According to TASK on r²SCAN geometries, Ge (Fd-3m) with In on 0.463% of the Ge sites (2.0×10²⁰ cm⁻³) (periodic array of neutral dopants, at the undoped r2SCAN lattice, no spin-orbit coupling, conduction band edge taken at L) (remark: the same calculation in HSE06 missed its lab check; the band edge that is followed isn't the host's outermost in this method) has a calculated change in the band gap (undoped host with as many holes in jellium) of 0.002 eV.
According to TASK on r²SCAN geometries, Ge (Fd-3m) with B on 1.56% of the Ge sites (6.8×10²⁰ cm⁻³) (periodic array of neutral dopants, at the undoped r2SCAN lattice, no spin-orbit coupling, conduction band edge taken at L) (remark: the same calculation in HSE06 missed its lab check; the band edge that is followed isn't the host's outermost in this method) has a calculated change in the band gap (undoped host with as many holes in jellium) of 0.008 eV.
At the HSE06 on r²SCAN geometries level, the 3C polytype of SiC (F-43m) with antimony substituting for 6.25% of the carbon at a dopant density of 3.0×10²¹ cm⁻³ (periodic array of neutral dopants, at the undoped r2SCAN lattice, no spin-orbit coupling) (remark: this method missed its lab check) shows a calculated change in the band gap (undoped host with as many electrons in jellium) of -0.108 eV, an optical effective mass (undoped host with as many electrons in jellium) of 0.392 m_e and a unscreened plasma energy (undoped host with as many electrons in jellium) of 3.26 eV.
At the LAK on r²SCAN geometries level, the 3C polytype of SiC (F-43m) with phosphorus substituting for 6.25% of the silicon at a dopant density of 3.0×10²¹ cm⁻³ (periodic array of neutral dopants, at the undoped r2SCAN lattice, no spin-orbit coupling) (remark: the same calculation in HSE06 missed its lab check) shows a calculated change in the band gap (undoped host with as many electrons in jellium) of -0.103 eV, an optical effective mass (undoped host with as many electrons in jellium) of 0.414 m_e and a unscreened plasma energy (undoped host with as many electrons in jellium) of 3.17 eV.
At the LAK on r²SCAN geometries level, Sn-doped InAs (F-43m, 6.25% of In sites substituted, 1.1×10²¹ cm⁻³) (periodic array of neutral dopants, at the undoped r2SCAN+rVV10 lattice, no spin-orbit coupling) (remark: the same calculation in HSE06 missed its lab check) shows a calculated change in the band gap (undoped host with as many electrons in jellium) of -0.014 eV.
At the HSE06 on r²SCAN geometries level, Te-doped GaN (P63mc, 2.78% of N sites substituted, 1.2×10²¹ cm⁻³) (periodic array of neutral dopants, at the undoped r2SCAN lattice, no spin-orbit coupling) (remark: this method missed its lab check) shows a calculated change in the band gap (undoped host with as many electrons in jellium) of -0.132 eV, a rise of the absorption edge (undoped host with as many electrons in jellium) of 1.437 eV, an optical effective mass (undoped host with as many electrons in jellium) of 0.436 m_e and a unscreened plasma energy (undoped host with as many electrons in jellium) of 1.96 eV.
According to r2SCAN, In-doped SiGe (F-43m, 3.7×10²⁰ cm⁻³, 1.56% of Ge sites substituted) (ordered alloy, periodic array of neutral dopants, at the undoped r2SCAN lattice, no spin-orbit coupling) (remark: the same calculation in HSE06 missed its lab check) has a calculated change in the band gap (undoped host with as many holes in jellium) of 0.008 eV, an optical effective mass (undoped host with as many holes in jellium) of 0.299 m_e and a unscreened plasma energy (undoped host with as many holes in jellium) of 1.30 eV.
At the LAK on r²SCAN geometries level, Si3Ge:P (host space group P-4m2, [P] = 2.5×10²⁰ cm⁻³, 2.08% of Ge sites) (ordered alloy, periodic array of neutral dopants, at the undoped r2SCAN lattice, no spin-orbit coupling) (remark: the same calculation in HSE06 missed its lab check) shows a calculated change in the band gap (undoped host with as many electrons in jellium) of 0.002 eV.
According to LAK on r²SCAN+rVV10 geometries, 2H-MoTe2 (P63/mmc) with Ta on 3.12% of the Mo sites (4.1×10²⁰ cm⁻³) (bulk layered crystal, periodic array of neutral dopants, at the undoped r2SCAN+rVV10 lattice, no spin-orbit coupling) (remark: the same calculation in HSE06 missed its lab check) has a calculated change in the band gap (undoped host with as many holes in jellium) of 0.000 eV.
According to TASK on r²SCAN+rVV10 geometries, the 2H polytype of WSe2 (P63/mmc) with niobium replacing 12.5% of the tungsten (2.0×10²¹ dopant atoms per cm³) (bulk layered crystal, periodic array of neutral dopants, at the undoped r2SCAN+rVV10 lattice, no spin-orbit coupling) (remark: the same calculation in HSE06 missed its lab check) has a calculated change in the band gap (undoped host with as many holes in jellium) of 0.008 eV.
At the TASK on r²SCAN geometries level, Cd-doped GaAs (F-43m, 3.4×10²⁰ cm⁻³, 1.56% of Ga sites substituted) (periodic array of neutral dopants, at the undoped r2SCAN lattice, no spin-orbit coupling) (remark: the same calculation in HSE06 missed its lab check) shows a calculated change in the band gap (undoped host with as many holes in jellium) of 0.004 eV, a rise of the absorption edge (undoped host with as many holes in jellium) of 0.288 eV, an optical effective mass (undoped host with as many holes in jellium) of 0.385 m_e and a unscreened plasma energy (undoped host with as many holes in jellium) of 1.11 eV.
According to TASK on r²SCAN geometries, GaAs (F-43m) with Sn on 1.56% of the Ga sites (3.4×10²⁰ cm⁻³) (periodic array of neutral dopants, at the undoped r2SCAN lattice, no spin-orbit coupling) (remark: the same calculation in HSE06 missed its lab check) has a calculated change in the band gap (undoped host with as many electrons in jellium) of -0.006 eV.